## a-In-Ga-O (cation ratio In:Ga = 1:5), H atom (neighbours Ga at 1.53 Å (which has 3 O); nearest O at 2.37 and 2.40 Å) at interstitial H (charge -1; as H on metal; nearest metals Ga at 1.5 Å, Ga at 2.7 Å, Ga at 2.8 Å, Ga at 2.9 Å and Ga at 3.1 Å)
r2SCAN meta-GGA results
remark: such values missed their lab check, which had only other elements; a learned potential made the glass; usually not the lowest form at this charge
quadrupolar coupling C_Q(²H): 0.081 MHz
EFG tensor asymmetry: 0.05

## a-In-Zn-O (cation ratio In:Zn = 1:5), H atom (neighbours Zn at 1.58 Å (which has 3 O), Zn at 1.81 Å (4 O), Zn at 2.16 Å (4 O); nearest O at 2.40 and 2.67 Å) at interstitial H (charge -1; as H on metal; nearest metals Zn at 1.6 Å, Zn at 1.8 Å, Zn at 2.2 Å, Zn at 3.3 Å and Zn at 3.3 Å)
HSE06 on r²SCAN geometries results
remark: such values missed their lab check, which had only other elements; a learned potential made the glass; usually not the lowest form at this charge; includes a lasting rearrangement of the glass
quadrupolar coupling C_Q(²H): 0.059 MHz
EFG tensor asymmetry: 0.61